When tetragonal Mn2KRb2F7 (I4/mmm, #139) is calculated with PBE+U, the formation enthalpy is -3.02 eV/atom.

We ran PBE0@PBE on trigonal AuAg3I4 (P3m1, #156) and found that its calculated smallest direct gap is 2.593 eV.

When hexagonal ReCa3H7 (P63/mmc, #194) is calculated with PBE, the V/N is 13.2 Å^3/atom.

We ran PBEsol+D3(BJ) on orthorhombic antimony selenide (Sb2Se3) (Pnma, #62) (remark: doubtful: the k-points may have missed a band edge, or a crossing of bands) and found that its average electron effective mass is 0.50 m_0. Experimentally, it has an electron mass of 2.2 m_e.